| Crystal | Space group | Theory | Result |
|---|---|---|---|
| NaCrF3 | Pnma | r2SCAN+U | calculated E<sub>g</sub> 2.30 eV |
| Ca<sub>4</sub>PtP<sub>2</sub> | R-3m, No. 166 | hybrid DFT (HSE06) | net spin moment 0.00 μB per atom |